r2SCAN gives TaFeCoSi (space group F-43m) an average DOS within approximately ±0.2 eV of the Fermi level of 0.202 states/eV per atom, a ⟨vF⟩ of 3.055 10⁵ m/s, a spin polarisation of the electronic states near the Fermi level of 99.78 % and a largest single-site spin moment (m_max) of 1.208 μ_B. BLYP gives In4N3Sb (space group No. 160) an average DOS within approximately ±0.2 eV of the Fermi level of 0.188 states/eV per atom. HSE06 predicts that CdCo2P2 (cadmium cobalt phosphide) (space group No. 139) has an average DOS within approximately ±0.2 eV of the Fermi level of 0.292 states/eV per atom, a G_VRH of 60.49 GPa, a Young's modulus E in the Hill approximation of 163.1 GPa, an elastic stiffness constant C11 of 262.3 GPa, an elastic stiffness constant C12 of 126.3 GPa and an elastic stiffness constant C13 of 137.4 GPa. AM05 gives L12 TiNi3 (space group Pm-3m) an average DOS within approximately ±0.2 eV of the Fermi level of 0.501 states/eV per atom, a ⟨vF⟩ of 1.917 10⁵ m/s, a G_VRH of 106.5 GPa, a Young's modulus E in the Hill approximation of 273.8 GPa, an elastic stiffness constant C11 of 317.8 GPa and an elastic stiffness constant C12 of 160.7 GPa. HSE06 predicts that TiNi5P (titanium nickel phosphide) (space group No. 123) has an average DOS within approximately ±0.2 eV of the Fermi level of 0.310 states/eV per atom, a G_VRH of 71.36 GPa, a Young's modulus E in the Hill approximation of 192.1 GPa, an elastic stiffness constant C11 of 273.4 GPa, an elastic stiffness constant C12 of 193.7 GPa and an elastic stiffness constant C13 of 158.5 GPa. HSE06 gives MgTa3C (magnesium tantalum carbide) (space group No. 221) an average DOS within approximately ±0.2 eV of the Fermi level of 0.814 states/eV per atom. vdW-DF predicts that Mg2Y2CuAu3 (space group I4mm) has an average DOS within approximately ±0.2 eV of the Fermi level of 0.542 states/eV per atom. LAK predicts that Ga2B2NAs3 (space group No. 8) has an average DOS within approximately ±0.2 eV of the Fermi level of 0.073 states/eV per atom. r2SCAN+SOC predicts that La2Ge2Se (space group No. 166) (at 6 GPa) has an average DOS within approximately ±0.2 eV of the Fermi level of 0.323 states/eV per atom. OFR2 predicts that HfZrCo2Zn (space group Imm2) (+2.25% uniaxial strain along [010]) has an average DOS within approximately ±0.2 eV of the Fermi level of 0.903 states/eV per atom, an energy relative to the unstrained structure of 4.475 meV per atom and a uniaxial stress (+ tensile, − compressive) of 4.191 GPa. r2SCAN+SOC predicts that In2GaNSb2 (space group P3m1) (-1.5% biaxial strain in the (11-20) plane) has an average DOS within approximately ±0.2 eV of the Fermi level of 0.151 states/eV per atom, an energy relative to the unstrained structure of 3.788 meV per atom and an average in-plane stress (σxx + σyy)/2 (tensile > 0) of -1.631 GPa. PBEsol gives the Rh-Pb compound RhPb2 (space group No. 140) an average DOS within approximately ±0.2 eV of the Fermi level of 0.520 states/eV per atom. optB86b-vdW predicts that Sr2Au2GeSi (space group P4mm) (on the lattice of Sr2Rh2GeSi) (remark: doubtful: it relaxed to a cell whose proportions differ from the given one's by over 8%) has an average DOS within approximately ±0.2 eV of the Fermi level of 0.497 states/eV per atom. HSE06 gives NbTi2 (space group Fd-3m) an average DOS within approximately ±0.2 eV of the Fermi level of 0.720 states/eV per atom, a spin polarisation of the electronic states near the Fermi level of -59.61 % and a largest single-site spin moment (m_max) of 0.986 μ_B. r2SCAN-L predicts that Ta6PdSb (tantalum palladium antimonide) (space group No. 200) has an average DOS within approximately ±0.2 eV of the Fermi level of 1.425 states/eV per atom. LDA gives LaIr2B2C (space group No. 139) an average DOS within approximately ±0.2 eV of the Fermi level of 0.399 states/eV per atom.